AgAt in F-43m, (110)-oriented surface, 14.1 Å film | optB86b-vdW (remark: doubtful: the cells may differ in a second way, such as a distortion that only some of them made, so their differences needn't come from the stated change) | IP: 5.62 eV
SnCdBr2I2 in C2/m | r²SCAN+rVV10 | volume per atom: 35.1 Å³/atom
barium scandium oxide (Ba2ScO4) in I4/mmm | PBEsol | near-Fermi-level density of states (DOS, window half-width ≈ 0.2 eV): 1.111 states/eV per atom | Hill shear modulus: 49.24 GPa | Hill Young's modulus EH: 127.1 GPa | elastic tensor component C11: 186.7 GPa | elastic tensor component C12: 53.68 GPa | elastic tensor component C13: 64.19 GPa
Pb3Sn2SeTe4 in I4/mmm, (001)-oriented surface, 15.8 Å film | PBEsol | calculated lowest direct bandgap: 0.264 eV
IrPdGe2 in Pmn21, neutral B interstitial, 32-atom cell | PBEsol | near-Fermi-level density of states (DOS, window half-width ≈ 0.4 eV): 0.291 states/eV per atom
Sc6Te2Se in C2/m | r²SCAN-L | near-Fermi-level density of states (DOS, window half-width ≈ 0.4 eV): 0.863 states/eV per atom
stannite Cu2FeSnS4, (100)-oriented surface, 8.1 Å film | r²SCAN (remark: not the ground state) | surface energy: 0.83 J m⁻²
Nb2WCo9 intermetallic in P4/mmm | HSE06 | near-Fermi-level density of states (DOS, window half-width ≈ 0.4 eV): 0.491 states/eV per atom
Mg2Sc2MnS6, (110) film, about 10 Å thick (on the ordered crystal's own axes) | PBEsol | lattice constant a: 6.326 Å | b lattice parameter: 6.336 Å | mean nearest-neighbor separation: 2.440 Å | separation of the outermost nuclei along the surface normal: 9.987 Å
MnFePt2Ni8 intermetallic in C2/m | PBEsol | bulk modulus B0: 226 GPa
VSn2 in I4/mcm, (100) surface, 10.0 Å film | HSE12s | near-Fermi-level density of states (DOS, window half-width ≈ 0.2 eV): 0.525 states/eV per atom
BaPdN in P42/mmc, C substituting for N, 1 in 8 | vdW-DF-cx (remark: doubtful: it includes the strain energy of another functional's geometry) | substitutional energy: 2.05 eV
NaCl-type GaTe, Ni_Ga, 1 in 16 | r²SCAN | near-Fermi-level density of states (DOS, window half-width ≈ 0.4 eV): 0.391 states/eV per atom
Sr3Au4Al2 intermetallic in C2/m, Pt_Au (3-fold site), 1 in 12 | OFR2 (remark: doubtful: it includes the strain energy of another functional's geometry) | substitutional energy: -0.59 eV
barium iridium rhodium phosphide (BaIrRhP2) in I-4m2, (100)-oriented surface, 3.9 Å film | r²SCAN+SOC (remark: doubtful: it includes the strain energy of another functional's geometry) | surface energy: 1.13 J m⁻²
Sc2SbTe in P4/mmm, S substituting for Te, 1 in 8 | r²SCAN+SOC (remark: doubtful: it includes the strain energy of another functional's geometry) | substitutional energy: -1.43 eV